At the r2SCAN+rVV10 level, trigonal Sr2C6P in P-3m1 shows a smallest principal plasma frequency ħω_p of 1.37 eV, a solar absorption efficiency of a flat surface of 62 %, a −ε1/ε2 at 633 nm of 0.00, a reflectance (633 nm) of 16 %, a visible light transmittance of a film 10 nm thick of 74 % and an absolute reflectance anisotropy between polarizations at 633 nm of 11 points. According to r²SCAN, tetragonal Au2Ra3 in P4/mbm has an enthalpy of formation of -0.57 eV atom⁻¹. At the r²SCAN level, alpha-yttrium fluorosulfide shows a B0 of 114 GPa. According to r²SCAN, tetragonal AlBe2LiS4 in I-4 has an enthalpy of formation of -1.31 eV atom⁻¹.